MoTe3S8 (space group R-3m) was studied in rVV10 (remark: doubtful: the cell and its end members may not have kept one structure), where its enthalpy of mixing ΔH$_{mix}$ from the R$\bar{3}$m end members TeS$_{2}$ and MoS$_{2}$ equals 35.84 meV atom⁻¹. Within rev-vdW-DF2, Mo$_{3}$TeS$_{8}$ (space group #166) (remark: doubtful: it includes the strain energy of another functional's geometry) is found to have an enthalpy of mixing ΔH$_{mix}$ from the R$\bar{3}$m end members TeS$_{2}$ and MoS$_{2}$ of 178.3 meV atom⁻¹.